We ran r²SCAN on the rhombohedral SnO(022̄1) surface in R3̄ and found that its ionization energy is 4.9 eV. Experiment gives SnO (P4/nmm) an ionisation energy of 4.65 eV (film, p-type, measured in air, photoelectron spectroscopy in air).
We ran r²SCAN on the rhombohedral CuNbN₂(011̄2) surface in R3̄m and found that its ionization energy is 5.0 eV.
We ran r²SCAN on the orthorhombic Ca₂CrRe₂O₁₂(100) surface in Pbcn (NSP calculation) and found that its ionization energy is 7.4 eV.
When the (0001) surface of TlInS2 in R-3m is calculated with r²SCAN, the ionization energy is 4.5 eV.
We ran r²SCAN+rVV10 on the (010) surface of Mg4HgCd2ZnSb16 in I222 and found that its ionization energy is 4.8 eV.
We ran r²SCAN on the (100) surface of PbLa2Se4 in I-42d and found that its ionization energy is 5.0 eV.
We ran r²SCAN on the rhombohedral Y₂PtTe₂(0001) surface in R3̄m and found that its ionization energy is 5.8 eV.
When the triclinic V₂Mo₂O₁₁(010) surface in P1̄ is calculated with r²SCAN+U, the ionization energy is 8.2 eV.
We ran r²SCAN+rVV10 on the orthorhombic Tl₂LaBr₅(101) surface in Pnma and found that its ionization energy is 6.3 eV.
When the monoclinic YBiO₄(111̄) surface in P2/c is calculated with r²SCAN, the ionization energy is 7.1 eV.
We ran r²SCAN on the triclinic TlBaLaSi₃O₉(010) surface in P1̄ and found that its ionization energy is 5.9 eV.
We ran r²SCAN+rVV10 on the orthorhombic MgGa₂SiAs₄(110) surface in Pmn2₁ and found that its ionization energy is 5.3 eV.
When the monoclinic Ca₂LuTaN₄(101̄) surface in P2/c is calculated with r²SCAN, the ionization energy is 3.4 eV.
When the orthorhombic Al₆Sb₄Te₃(110) surface in Imm2 is calculated with r²SCAN+rVV10, the ionization energy is 5.5 eV.
We ran r²SCAN+rVV10 on the monoclinic Cs₂S₂O₅(001) surface in P2₁/m and found that its ionization energy is 4.6 eV.
We ran r²SCAN on the monoclinic LaSeS(102) surface in P2₁/c and found that its ionization energy is 5.5 eV.
When the trigonal Ca₃Si₂O₄(CN₂)₃(101̄0) surface in P3̄1m is calculated with r²SCAN, the ionization energy is 5.1 eV.
We ran r²SCAN on the (10-10) surface of Rb2Si4O9 in P63/m and found that its ionization energy is 5.8 eV.
We ran r²SCAN+rVV10 on the monoclinic ZrSn₂Se₄(001) surface in C2/m and found that its ionization energy is 5.1 eV.
We ran r²SCAN+rVV10 on the tetragonal ordered BiOI₀.₂Cl₀.₈(001) surface in P4/ncc and found that its ionization energy is 7.4 eV.
When the monoclinic Sr₂GeI₂(001) surface in P2₁/m is calculated with r²SCAN+rVV10, the ionization energy is 3.6 eV.
We ran r²SCAN on the tetragonal ZnAlON(110) surface in I4₁md and found that its ionization energy is 4.7 eV.
We ran r²SCAN on the (100) surface of Zn2BeTe3 in Imm2 and found that its ionization energy is 5.5 eV.
We ran r²SCAN on the rhombohedral Ba₃Ir₂O₉(011̄2) surface in R3̄c and found that its ionization energy is 5.2 eV.